First-principles data

[LC-ωPBE-D3(BJ)/SMD//B3LYP-D4] HF + Cd(OH)(SeH)(H2O)2 → CdF(OH)(H2O)2 + SeH2 (in water), 1 M in pure H2O, no dissociation, no explicit solvent waters (remark: checked against only a few measurements; the continuum hydrates HF too weakly): free-energy change ΔG from reactants to products at 25 °C = 37.8 kJ mol⁻¹
[hybrid DFT (HSE06)] A-type La2O3, nickel-for-lanthanum substitution (Ni_La), charge 0, spin 3/2, about C3v symmetry, nucleus: La with 7 O at 2.34 to 2.74 Å, 3.34 Å from the atom with the most spin, mean of 3 alike (remark: hardly checked against measurements for such a metal; the isotropic part lacks core polarization): isotropic HFCC for lanthanum-139 = -1.63 MHz, anisotropic ¹³⁹La hyperfine coupling constant b (A∥ = a + 2b) = 0.32 MHz
[r²SCAN on HSE06 geometries] HfSiO4 in I41/amd, P on Si's site next to a vacancy of Si, charge 0, spin 1/2, about C1 symmetry, nucleus: O with 2 Hf at 1.94 to 1.97 Å, 2.5 Å from the atom with the most spin (remark: the sign means little, as η is near 1): e²qQ/h for ¹⁷O = -0.65 MHz
[binary-encounter-Bethe (BEB) theory on G0W0 levels//ωB97X-D3(BJ)] gaseous AlPhCl, name: chloro(phenyl)aluminium (remark: this method missed its lab check): maximum of the total ionization cross section σ_ion(E) for electron collisions = 20.8 Å²
[PBEsol on rescaled r²SCAN geometries] Ti in P6_3/mmc, hexagonal, free-standing [2-1-10] nanowire (d = 1.16 nm), periodic cell containing 18 atoms (remark: this method missed its lab check on elements' work functions; partly reconstructed from the ideal cut): Φ = 3.76 eV
[DFT (r2SCAN)] amorphous GaZnO_x (Ga/Zn = 1/2), O atom (bonded to 3 Ga; 2.95 Å from the defect) at interstitial H (charge -1; as H on metal; nearest metals Zn at 1.6 Å, Zn at 1.8 Å, Ga at 3.2 Å, Ga at 3.4 Å and Zn at 3.5 Å) (remark: such values missed their lab check; a learned potential made the glass; usually not the lowest form at this charge; includes a lasting rearrangement of the glass): ¹⁷O quadrupole coupling constant (C_Q) = 4.79 MHz, asymmetry parameter of the nuclear quadrupole interaction = 0.12
[DFT (r2SCAN)] CSi in P6_3mc, hexagonal, Si-site Mo at the Si-core 30° partial (Shockley type, basal plane), 4H polytype, Burgers vector 1/3⟨1-100⟩, line along ⟨11-20⟩, glide plane (0001), core structure: glide set, with its core atoms paired along the line, one defect per 12.3 Å of line (remark: this method missed its lab check in Si): binding energy to the dislocation (positive = attractive) at a Fermi level 0.44 eV above the VBM = 0.82 eV, binding energy to the dislocation (positive = attractive) at a Fermi level 2.44 eV above the VBM = 0.77 eV
[CCSD(T)//ωB97X-D3(BJ)] EI fragmentation NbCl5(AsH3) + e⁻ → [AsH3]⁺ + NbCl5 + 2e⁻ (gas phase) (remark: not checked against measurements): 0 K thermochemical threshold energy = 10.13 eV
[r²SCAN+rVV10] antipolar orthorhombic (Pbca) Hf0.5Zr0.5O2, clamped to the polar phase's (101) plane at +1% biaxial strain, in its own lowest orientation, one quasi-random Hf16Zr16O64 cell: Bader charge of Hf (average) = 2.73 e, Bader charge of Zr (average) = 2.69 e, Bader charge of O (average) = -1.36 e
[harmonic transition-state theory on RPBE//rev-vdW-DF2] surface reaction RuF5* → RuF4* + F* on CsCl-type RuSi (110), Ru/Si-terminated, carrying 10.3 F per nm² beforehand, slab cell with a surface area of 0.97 nm² (remark: the layer has a lower arrangement that the search missed; the surface itself rearranges; counts from the reactant's rearranged layer; the top may be too high, as its layer is in a higher form than the reactant's; the search may have missed a lower arrangement of the layer; may include a further rebuilding of the surface; the layer is metastable; any barrier to entering the layer is left out; no saddle was found on the path; may be too fast, as any rise to the separated fragments isn't counted): log10 of the reactive sticking probability at 300 °C, assuming no blocking by the layer = 0.0
[r²SCAN on HSE06 geometries] zincblende BN, interstitial hydrogen neighboring interstitial hydrogen (H_i–H_i), charge +1, spin 1/2, about C3v symmetry, nucleus: N with 4 B at 1.56 to 1.61 Å and 1 H at 1.68 Å, 1.68 Å from the atom with the most spin, mean of 3 alike (remark: this charge is never the stable one; in a test radical the isotropic part was over 25% off the all-electron value): isotropic part of the nitrogen-14 hyperfine tensor = 16.2 MHz, ¹⁴N anisotropic hyperfine constant b (A∥ = a + 2b) = 4.12 MHz
[r²SCAN ΔSCF on r²SCAN+rVV10 geometries] clean Co(0001), Cl atom (in Cl3OW; bonded to W) of reacted WOCl4 (split into Cl3OW (on Co) and Cl (on Co)), surface coverage 1.19 nm⁻² (remark: its lab check passed, but had no case like this; other products may be lower): EB(Cl 2p3/2) (EF = 0, calibrated to one experimental line) = 198.17 eV
[hybrid DFT (HSE06)] cubic O3Sc2 in Ia-3, cubic, vacant oxygen site neighboring a magnesium-for-scandium substitution (Va_O–Mg_Sc), lowest-energy structure taken separately for each charge (remark: not checked against measurements): relaxation volume ΔV_rel of the 0 charge state = -1.3 Å³
[r²SCAN+rVV10] isolated Nb adatom on Rh(100) (remark: the program warned about an electronic state): adatom–Rh bond length (shortest) at the lowest-barrier diffusion transition state = 2.20 Å, height above the topmost atom of the clean surface at the saddle point of the lowest-barrier hop = 1.69 Å, Bader charge at the transition state of the lowest-barrier hop = 1.05 e, adatom local spin magnetic moment, magnitude, by Hirshfeld analysis at the saddle of the minimum-barrier hop = 0.00 μ_B
[RPBE//rev-vdW-DF2] decomposition of adsorbed Ir(acac)3 to adsorbed Ir(acac)2 and adsorbed acetylacetonate on the iridium (111) surface precovered with 11.2 aluminum atoms per square nanometer, 1.61 nm² cell, acac: acetylacetonate (remark: the surface itself rearranges; the layer rearranges into a higher form than its reference, and a lower one may exist; the search may have missed a lower arrangement of the layer; DFT didn't follow the whole path): ETS relative to the gas-phase reactant = 0.80 eV
[LC-ωPBE-D3(BJ)/SMD//B3LYP-D4] HF + Si(OH)2(CH2OH)(OSiH3) → SiF(OH)2(CH2OH) + SiH3(OH) (in water), 1 M in pure H2O, no dissociation, no explicit solvent waters (remark: checked against only a few measurements; the continuum hydrates HF too weakly): free-energy change ΔG from reactants to products at 25 °C = -28.5 kJ mol⁻¹
[hybrid DFT (HSE06)] monoclinic HfO2, niobium-for-hafnium substitution neighboring a nitrogen-for-oxygen substitution (Nb_Hf–N_O), charge -1, spin 1/2, on the O site with 4 Hf at a mean 2.20 Å, about C1 symmetry, nucleus: O with 2 Hf at 2.03 to 2.12 Å and 1 Nb at 2.10 Å, 2.1 Å from the atom with the most spin (remark: the sign means little, as η is near 1): e²qQ/h for ¹⁷O = 1.37 MHz, nuclear quadrupole coupling asymmetry η = 0.93
[rev-vdW-DF2] NbCl5(ads) → NbCl4(ads) + Cl(ads) on Si-terminated NbSi2(10-12), N(CH3)2-precovered at 3.3 nm⁻², slab cell with a surface area of 1.53 nm² (remark: this method missed its lab check on clean surfaces' barriers; the saddle has no imaginary mode on a rigid slab; the surface itself rearranges; the layer rearranges into a higher form than its reference, and a lower one may exist; the search may have missed a lower arrangement of the layer): ETS relative to the gas-phase reactant = -1.37 eV, ETS(covered) − ETS(clean), both relative to the gas phase = 0.85 eV
[r²SCAN on HSE06 geometries] ordered Hf0.5Zr0.5O2 in Pc, monoclinic, platinum-for-hafnium substitution (Pt_Hf), polar orthorhombic phase, Hf and Zr in alternate (001) planes, charge -3, spin 1/2, about C1 symmetry, nucleus: O with 2 Zr at 2.05 to 2.19 Å and 1 Hf at 2.15 Å, 2.64 Å from the atom with the most spin (remark: this charge is never the stable one; in a test radical the isotropic part was over 25% off the all-electron value): isotropic ¹⁷O hyperfine constant A_iso = -42.3 MHz, A_dip(¹⁷O) (A∥ = A_iso + 2A_dip) = -14.7 MHz
[r²SCAN on HSE06 geometries] wurtzite AlN, vacant nitrogen site neighboring a scandium-for-aluminum substitution (Va_N–Sc_Al), charge -1, spin 1, about Cs symmetry, nucleus: N with 4 Al at 1.87 to 1.93 Å, 3.56 Å from the atom with the most spin, mean of 4 alike (remark: in a test radical the isotropic part was over 25% off the all-electron value): isotropic part of the nitrogen-14 hyperfine tensor = 12.4 MHz, ¹⁴N anisotropic hyperfine constant b (A∥ = a + 2b) = 1.27 MHz
[ωB97M-V/SMD//B3LYP-D4 with 12 explicit outer waters plus a DLPNO-CCSD(T) correction found without them] the aqueous equilibrium [Pd(C2O4)(H2O)2] ⇌ [Pd(C2O4)(OH)(H2O)]⁻ + H⁺, ligand, in any protonation state: oxalate (remark: the same calculation in ωB97M-V/SMD missed its lab check; the method's mean absolute error on like measurements is 1.9 log units): −log₁₀ Ka (T = 25 °C) = 8.9
[harmonic transition-state theory on RPBE//rev-vdW-DF2] surface step BH2OC(CF3)(CHC(CF3)(O))* → BHOC(CF3)(CHC(CF3)(O))* + H* on the Ru(0001) surface (remark: a lower, chelated state may have been missed; DFT didn't follow the whole path): 200 °C forward rate constant, log10(k/s⁻¹) = 11.7, 300 °C forward rate constant, log10(k/s⁻¹) = 11.9, 400 °C forward rate constant, log10(k/s⁻¹) = 12.0
[ωB97X-D3(BJ)] reactant-complex minimum on the gas-phase potential energy surface for the addition MoO2Cl2 + HCOOH → MoO(HCOO)(OH)Cl2, singlet state: distance between the H and O atoms whose bond is broken in the reaction = 0.99 Å, Mayer bond order of the reaction's scissile H–O bond = 0.92, Mo–O distance (bond formed in the reaction) = 2.47 Å, Mo–O Mayer BO (bond made in the reaction) = 0.22, H–O distance (bond formed in the reaction) = 1.80 Å, H–O Mayer BO (bond made in the reaction) = 0.06
[hybrid DFT (HSE06)] wurtzite ZnO in P63mc, Ag on Zn's site next to In on Zn's site, in its lowest form at each charge (remark: not checked against measurements): formation energy relative to the unstrained crystal at -1.5% hydrostatic volume strain, charge +1, Fermi energy at the valence band edge = 202 meV, formation energy relative to the unstrained crystal at +1.5% hydrostatic volume strain, charge +1, Fermi energy at the valence band edge = -197 meV, change in defect formation energy at -2% biaxial strain in the (001) plane for charge state +1, with the Fermi level at the VBM = 405 meV, change in defect formation energy at +2% biaxial strain in the (001) plane for charge state +1, with the Fermi level at the VBM = -433 meV, change in defect formation energy at -1% strain under uniaxial stress along [100] for charge state +1, most favorable orientation, Fermi level at the VBM = 54 meV, change in defect formation energy at +1% strain under uniaxial stress along [100] for charge state +1, most favorable orientation, Fermi level at the VBM = -76 meV
[DFT (PBEsol)] Al_3 cluster on 1L-MoTe2, lowest-energy isomer identified, without surface reaction (remark: the same calculation in r2SCAN+rVV10 missed its lab check): average adatom–adatom binding energy per atom of the cluster, isolated-adatom reference (positive = attractive) = 0.43 eV, ΔE for detaching one adatom to infinite separation on the surface = 0.78 eV, energy per atom relative to the bulk metal = 1.81 eV, Eb/n relative to isolated gas-phase atoms (positive = bound) = 2.00 eV
[optB88-vdW//rev-vdW-DF2] Ta(CH3O)2(NH2)* dissociation into Ta(CH3O)2* + NH2* on the nitrogen-terminated (10-11) surface of ε-TaN (remark: the same calculation in rev-vdW-DF2 missed its lab check): activation energy (Ea) relative to the adsorbed reactant state = 0.60 eV
[r²SCAN+rVV10] Ge(100)-(2×1), with one F on each dimer atom, etch step (*Ge)GeF3 + HCl(g) → *GeH + GeClF3(g) (HCl breaking the last Ge-Ge back bond; once the site has reacted with 2 F2), 1.28 nm² cell (remark: its k-points omit Γ, so the gap may be too wide): HOMO level of the slab before the etch step (E_vac = 0) = -7.50 eV, lowest unoccupied orbital energy of the initial slab on the absolute vacuum scale = -6.06 eV
[r²SCAN+rVV10] antipolar orthorhombic (Pbca) Hf0.75Zr0.25O2 doped with 3.12 cat.% Mg, charge-compensated by oxygen vacancies on 1.56% of the O sites, zero pressure, one Hf23Zr8MgO63 SQS (remark: not checked against measurements): shortest axis of the pseudocubic unit cell = 5.000 Å, middle pseudocubic lattice parameter = 5.068 Å, length of the longest pseudocubic cell edge = 5.222 Å
[DFT (r2SCAN)] zinc-blende InP in F-43m, P on In's site, net spin 1 μB at charge +1 and 0 μB at charge 0, in a metastable form at charge 0 (remark: such energies were too low in their lab check): optical ionization energy (vertical) for electron detrapping from charge 0 = 0.34 eV, vertical PL energy, valence band hole captured by the defect at q = 0 = 0.69 eV
[PBEsol (partly with r²SCAN force constants) + T-matrix and Boltzmann transport] diamond cubic Si in Fd-3m, cubic, potassium at a substitutional site (K_Si), neutral, off-center K, 1 unpaired electron, defect concentration 1×10²⁰ cm⁻³ (remark: the same calculation in r2SCAN missed its lab check; leaves out scattering by the defect's spin or reorientation; from a small supercell, whose images affect the defect strongly; rough, as an atom is too loosely held to be harmonic; rough, as it relaxed to another structure than r2SCAN's; that move may be an artifact of one k-point; sensitive to a small gap between the defect's levels): average phonon-defect scattering rate at 1 THz due to the mass difference only = 0.0051 ns⁻¹, average phonon-defect scattering rate at 1.5 THz due to the mass difference only = 0.029 ns⁻¹, average phonon-defect scattering rate at 2 THz due to the mass difference only = 0.11 ns⁻¹, average phonon-defect scattering rate at 3 THz due to the mass difference only = 1.9 ns⁻¹, average phonon-defect scattering rate at 4 THz due to the mass difference only = 7.9 ns⁻¹, average phonon-defect scattering rate at 6 THz due to the mass difference only = 6.1 ns⁻¹
[HISS] V_In near the In0.5Ga0.5As/InP(001) interface, with the In0.5Ga0.5As pseudomorphic, In0.5Ga0.5As side of interface 1, depth 8.1 Å, 4 As first neighbours (remark: one site in one model; one charge is only metastable; the defect moves or rebonds away from this site; not converged with the cell's size; the same calculation in HSE06 missed its lab check): Fermi level position above the In0.5Ga0.5As VBM where the stable charge state changes between +1 and 0 = 1.03 eV
[r²SCAN ΔSCF] zincblende CdTe in F-43m, cubic, bismuth-for-cadmium substitution (Bi_Cd), charge +1, atom: Cd with 4 Te at 2.82 to 2.88 Å, 4.7 Å from the defect (remark: such values missed their lab check, which had only other elements): binding-energy shift of the Cd 3d photoemission peak from its position in the defect-free material = 0.28 eV, initial-state component of the cadmium 3d XPS chemical shift, referenced to the defect-free host = 0.30 eV, screening contribution to the Cd 3d binding-energy shift with respect to the pristine crystal = -0.02 eV